{"formula": "HfO2:Al,Ti (antipolar Pbca, Al = 12.5% of cations, Ti = 6.25% of cations, compensating V_O = 3.12% of O sites)", "case": "stress-free, one quasi-random Hf26Al4Ti2O62 cell", "xc": "r2SCAN meta-GGA", "remark": "not checked against measurements; the polar phase is strongly distorted", "E − E_Pca2_1 [meV per formula unit]": 20.3}